Calculated properties

[r2SCAN] InGaZnO₄ in the amorphous phase, O atom (bonded to 2 In, 1 Ga and 1 Zn; to 2 In and 1 Ga without the defect; 3.44 Å from the defect) at an O vacancy (charge 0; the missing O was bonded to 3 In and 1 Ga; nearest metals In at 1.5 Å, In at 2.1 Å, Ga at 2.5 Å, In at 2.8 Å and Ga at 3.5 Å) (remark: such values missed their lab check; a learned potential made the glass): ¹⁷O QCC (C_Q) = 2.95 MHz, quadrupolar asymmetry = 0.67